{"compound": "c-BN", "method": "r²SCAN + 3- and 4-phonon and isotope scattering", "remark": "not checked against measurements", "mean inverse phonon lifetime at 3 THz and 300 K [ns⁻¹]": 6.3, "mean inverse phonon lifetime at 4 THz and 300 K [ns⁻¹]": 8.9, "mean inverse phonon lifetime at 6 THz and 300 K [ns⁻¹]": 20, "mean inverse phonon lifetime at 8 THz and 300 K [ns⁻¹]": 28, "mean inverse phonon lifetime at 12 THz and 300 K [ns⁻¹]": 39, "mean inverse phonon lifetime at 16 THz and 300 K [ns⁻¹]": 69}
{"compound": "alpha-Ga₂O₃", "space_group": "R-3c, No. 167", "method": "r²SCAN + 3- and 4-phonon and isotope scattering", "remark": "not checked against measurements", "mean inverse phonon lifetime at 1.5 THz and 300 K [ns⁻¹]": 38, "mean inverse phonon lifetime at 2 THz and 300 K [ns⁻¹]": 71, "mean inverse phonon lifetime at 3 THz and 300 K [ns⁻¹]": 180, "mean inverse phonon lifetime at 4 THz and 300 K [ns⁻¹]": 370, "mean inverse phonon lifetime at 6 THz and 300 K [ns⁻¹]": 420, "mean inverse phonon lifetime at 8 THz and 300 K [ns⁻¹]": 850}
{"compound": "diamond-cubic Ge", "space_group": "Fd-3m", "method": "r²SCAN + 3- and 4-phonon and isotope scattering", "remark": "not checked against measurements", "mean inverse phonon lifetime at 0.5 THz and 300 K [ns⁻¹]": 0.68, "mean inverse phonon lifetime at 1 THz and 300 K [ns⁻¹]": 3.2, "mean inverse phonon lifetime at 1.5 THz and 300 K [ns⁻¹]": 8.9, "mean inverse phonon lifetime at 2 THz and 300 K [ns⁻¹]": 20, "mean inverse phonon lifetime at 3 THz and 300 K [ns⁻¹]": 58, "mean inverse phonon lifetime at 4 THz and 300 K [ns⁻¹]": 54}
{"compound": "zinc blende GeSi", "system": "ordered model", "method": "HSE06 (partly with r²SCAN force constants) + 3- and 4-phonon and isotope scattering", "remark": "not checked against measurements; the real, disordered material conducts heat much less well", "mean inverse phonon lifetime at 0.5 THz and 300 K [ns⁻¹]": 0.78, "mean inverse phonon lifetime at 1 THz and 300 K [ns⁻¹]": 1.8, "mean inverse phonon lifetime at 1.5 THz and 300 K [ns⁻¹]": 2.8, "mean inverse phonon lifetime at 2 THz and 300 K [ns⁻¹]": 3.7, "mean inverse phonon lifetime at 3 THz and 300 K [ns⁻¹]": 22, "mean inverse phonon lifetime at 4 THz and 300 K [ns⁻¹]": 30}
{"compound": "CdTe", "method": "HSE06 (partly with r²SCAN force constants) + 3- and 4-phonon and isotope scattering", "remark": "not checked against measurements", "mean inverse phonon lifetime at 0.5 THz and 300 K [ns⁻¹]": 5.5, "mean inverse phonon lifetime at 1 THz and 300 K [ns⁻¹]": 61, "mean inverse phonon lifetime at 1.5 THz and 300 K [ns⁻¹]": 120}
{"compound": "zinc-blende ZnSe", "space_group": "F-43m", "method": "HSE06 (partly with r²SCAN force constants) + 3- and 4-phonon and isotope scattering", "remark": "not checked against measurements", "mean inverse phonon lifetime at 0.5 THz and 300 K [ns⁻¹]": 4.9, "mean inverse phonon lifetime at 1 THz and 300 K [ns⁻¹]": 9.6, "mean inverse phonon lifetime at 1.5 THz and 300 K [ns⁻¹]": 32, "mean inverse phonon lifetime at 2 THz and 300 K [ns⁻¹]": 69, "mean inverse phonon lifetime at 3 THz and 300 K [ns⁻¹]": 88}
{"compound": "InN", "method": "HSE06 (partly with r²SCAN force constants) + 3- and 4-phonon and isotope scattering", "remark": "not checked against measurements", "mean inverse phonon lifetime at 0.5 THz and 300 K [ns⁻¹]": 1.3, "mean inverse phonon lifetime at 1 THz and 300 K [ns⁻¹]": 2.5, "mean inverse phonon lifetime at 1.5 THz and 300 K [ns⁻¹]": 4.7, "mean inverse phonon lifetime at 2 THz and 300 K [ns⁻¹]": 9.5, "mean inverse phonon lifetime at 3 THz and 300 K [ns⁻¹]": 38, "mean inverse phonon lifetime at 4 THz and 300 K [ns⁻¹]": 25}
{"compound": "ZnInGaO4", "space_group": "R3m", "system": "ordered model", "method": "HSE06 (partly with r²SCAN force constants) + 3- and 4-phonon and isotope scattering", "remark": "not checked against measurements; the real, disordered material conducts heat much less well", "mean inverse phonon lifetime at 0.5 THz and 300 K [ns⁻¹]": 1.4, "mean inverse phonon lifetime at 1 THz and 300 K [ns⁻¹]": 7.7, "mean inverse phonon lifetime at 1.5 THz and 300 K [ns⁻¹]": 19, "mean inverse phonon lifetime at 2 THz and 300 K [ns⁻¹]": 32, "mean inverse phonon lifetime at 3 THz and 300 K [ns⁻¹]": 120, "mean inverse phonon lifetime at 4 THz and 300 K [ns⁻¹]": 170}